DFT results

- W(CO)₆ adsorbate on the clean (111) surface of nickel, coverage 1.20 per nm², reacted: split into WC4O4 (on Ni) and 2 × CO (on Ni), 2 W-C bonds opened and 2 W-O bonds formed: rev-vdW-DF2 (remark: the same calculation in r2SCAN+rVV10 missed its lab check; other products may be lower) reactive adsorption energy from the gas (negative if exothermic) -2.77 eV
- atomic N adsorbed on Co(0001), with a full layer of H in fcc hollows, coverage 1.19 per nm², reacted: NH (with H from the surface, on Co): r²SCAN+rVV10 (remark: not checked against measurements; other products may be lower) reactive adsorption energy from the gas (negative if exothermic) -4.75 eV
- O3 adsorbed on bare GaSb(110), coverage 0.63 per nm², reacted: split into 3 × O (on Ga and Sb), 2 O-O bonds opened: rev-vdW-DF2//r²SCAN+rVV10 (remark: the same calculation in r2SCAN+rVV10 missed its lab check; other products may be lower) reactive adsorption energy from the gas (negative if exothermic) -7.25 eV
- GeH₄ on the rutile TiO₂ (110) surface, bare, coverage 0.87 per nm², reacted: split into GeH3 (on O) and H (on O), 1 Ge-H bond opened: r²SCAN+rVV10 (remark: not checked against measurements; electrons probably enter the slab's conduction band, so it's sensitive to the cell and method; depends on the slab's thickness; other products may be lower) reactive adsorption energy from the gas (negative if exothermic) -0.78 eV
- H2O2 adsorbed on bare In0.5Ga0.5As(110), coverage 0.69 per nm², reacted: split into OH (on As) and OH (on Ga), 1 O-O bond opened: HSE06-D3//r²SCAN+rVV10 (remark: the same calculation in r2SCAN+rVV10 missed its lab check; the alloy is an ordered stand-in; other products may be lower) reactive adsorption energy from the gas (negative if exothermic) -3.61 eV
- HBr adsorbed on a fluorinated hexagonal La₂O₃(0001) surface carrying 15.0 F atoms per nm², coverage 0.83 per nm², reacted: split into Br (on La) and H (on F), 1 Br-H bond opened: rev-vdW-DF2//r²SCAN+rVV10 (remark: not checked against measurements; one of several forms of this termination; the surface is metastable, as it has a lower form; other products may be lower) reactive adsorption energy from the gas (negative if exothermic) -0.41 eV
- Si₂H₆ on fluorinated rutile SnO₂(110) (4.7 terminal F and 4.7 bridging F per nm²), coverage 0.78 per nm², reacted: split into SiH2F (with F from the surface, on F) and SiH4 (unbound), 1 Si-H and 1 Si-Si bonds opened and 1 Si-H bond formed: RPBE-D3//r²SCAN+rVV10 (remark: not checked against measurements; electrons probably enter the slab's conduction band, so it's sensitive to the cell and method; depends on the slab's thickness; other products may be lower) reactive adsorption energy from the gas (negative if exothermic) -2.45 eV
- SiMe3(OH) adsorbed on bare monoclinic ZrO2(-111), coverage 0.75 per nm², reacted: split into SiC3H9O (on Zr) and H (on O), 1 O-H bond opened: r²SCAN+rVV10 (remark: not checked against measurements; other products may be lower) reactive adsorption energy from the gas (negative if exothermic) -2.09 eV
- NH₂ on chlorinated α-phase Al₂O₃(0001), terminal Cl density 5.1 nm⁻², bridging OH density 5.1 nm⁻², coverage 0.73 per nm², reacted: NH3 (with H from the surface, unbound): ωB97M-V//r²SCAN+rVV10 (remark: not checked against measurements; other products may be lower) reactive adsorption energy from the gas (negative if exothermic) -1.40 eV
- GaEt3 adsorbed on bare Cu2O(111), coverage 0.81 per nm², reacted: split into GaC4H10 (on O) and CuC2H5O (with CuO from the surface, unbound), 1 Ga-C bond opened: HSE06-D3//r²SCAN+rVV10 (remark: not checked against measurements; other products may be lower) reactive adsorption energy from the gas (negative if exothermic) -3.03 eV
- acetylacetone (enol) adsorbed on bare 4H-SiC(11-20), coverage 0.93 per nm², reacted: split into C5H7O2 (on C and Si) and H (on C), 1 O-H bond opened and 1 C-C bond formed: rev-vdW-DF2//r²SCAN+rVV10 (remark: the same calculation in r2SCAN+rVV10 missed its lab check; other products may be lower) reactive adsorption energy from the gas (negative if exothermic) -4.92 eV
- SiH2I2 adsorbed on Si0.5Ge0.5(100)-(2×1), with one Cl on each dimer atom, coverage 0.82 per nm², reacted: split into SiH2ClI (with Cl from the surface, unbound) and I (on Ge), 1 I-Si bond opened: r²SCAN+rVV10 (remark: not checked against measurements; one random arrangement of the alloy; other products may be lower) reactive adsorption energy from the gas (negative if exothermic) -0.70 eV